Formula, Case, Theory, Remark, Result
HF adsorbed on α-quartz SiO2(10-10) with 7.6 vicinal silanols per nm², molecularly adsorbed at 0.76 per nm², r2SCAN+rVV10, -, distortion energy of the surface on adsorption 0.19 eV; energy cost of distorting the adsorbate from its free geometry to its adsorbed geometry 0.08 eV; interaction energy of the strained adsorbate and surface in the distortion/interaction analysis -0.93 eV; nonlocal correlation contribution to the adsorption energy (dispersion) -0.07 eV; change in zero-point energy upon adsorption 0.08 eV; highest harmonic vibrational frequency of the adsorbate 3003 cm-1
"EtOH adsorbed on Si(100)-(2×1), with one OH and one H on each dimer, and every OH on the same side of the row", "coverage 0.85 per nm², intact", r2SCAN+rVV10, -, distortion energy of the surface on adsorption 0.08 eV; energy cost of distorting the adsorbate from its free geometry to its adsorbed geometry 0.01 eV; interaction energy of the strained adsorbate and surface in the distortion/interaction analysis -0.90 eV; nonlocal correlation contribution to the adsorption energy (dispersion) -0.19 eV
"(2,4-dimethylpentadienyl)(ethylcyclopentadienyl)ruthenium adsorbed on TiN(111), with a full layer of O in the places of the next N", "coverage 1.08 per nm², intact", r2SCAN+rVV10, an idealized termination; a bond of the surface opens, distortion energy of the surface on adsorption 1.66 eV; energy cost of distorting the adsorbate from its free geometry to its adsorbed geometry 0.25 eV; interaction energy of the strained adsorbate and surface in the distortion/interaction analysis -3.32 eV; nonlocal correlation contribution to the adsorption energy (dispersion) -0.74 eV
"pyrrole adsorbed on fluorinated α-Al2O3(0001), with 15.3 bridging F per nm²", molecularly adsorbed at 0.73 per nm², r2SCAN+rVV10, -, distortion energy of the surface on adsorption 0.01 eV; energy cost of distorting the adsorbate from its free geometry to its adsorbed geometry 0.00 eV; interaction energy of the strained adsorbate and surface in the distortion/interaction analysis -0.36 eV; nonlocal correlation contribution to the adsorption energy (dispersion) -0.24 eV
CO₂ on an a-HfO₂ surface with an OH density of 6.7 nm⁻², molecularly adsorbed at 0.84 per nm², r2SCAN+rVV10, "one small patch, and a learned potential made the glass; at best metastable, as a reacted form is lower in r2SCAN+rVV10", distortion energy of the surface on adsorption 0.01 eV; energy cost of distorting the adsorbate from its free geometry to its adsorbed geometry 0.01 eV; interaction energy of the strained adsorbate and surface in the distortion/interaction analysis -0.51 eV; nonlocal correlation contribution to the adsorption energy (dispersion) -0.20 eV; change in zero-point energy upon adsorption 0.02 eV; highest harmonic vibrational frequency of the adsorbate 2400 cm-1
C2H4 adsorbed on β-Si3N4(0001) with 6.0 OH and 6.0 NH per nm², "coverage 0.67 per nm², intact", r2SCAN+rVV10, "the surface is metastable, as it has a lower form", distortion energy of the surface on adsorption 0.03 eV; energy cost of distorting the adsorbate from its free geometry to its adsorbed geometry 0.00 eV; interaction energy of the strained adsorbate and surface in the distortion/interaction analysis -0.32 eV; nonlocal correlation contribution to the adsorption energy (dispersion) -0.15 eV; change in zero-point energy upon adsorption 0.04 eV; highest harmonic vibrational frequency of the adsorbate 3223 cm-1
"TaF₅ on Ru(0001) precovered with 0.25 ML O in hcp sites, (2×2) cell", molecularly adsorbed at 0.99 per nm², r2SCAN+rVV10, -, distortion energy of the surface on adsorption 0.25 eV; energy cost of distorting the adsorbate from its free geometry to its adsorbed geometry 0.93 eV; interaction energy of the strained adsorbate and surface in the distortion/interaction analysis -2.85 eV; nonlocal correlation contribution to the adsorption energy (dispersion) -0.44 eV; change in zero-point energy upon adsorption 0.01 eV; highest harmonic vibrational frequency of the adsorbate 719 cm-1